Compound  Space group  Functional  Computed energy gap [eV]
Ca2UPuN4  P2/m  hybrid DFT (HSE06)  0.6